rev-vdW-DF2 run on CF4(ads) → CF3(ads) + F(ads) on the Rh(100) surface (remark: the program warned about an electronic state) finished: d_TS(C-F), breaking bond = 2.27 Å, TS imaginary mode frequency with a frozen slab (absolute value) = 76 1/cm, total net Bader charge of the adsorbed species in the TS geometry = -0.50 e, ΔZPE‡ (forward) = -0.10 eV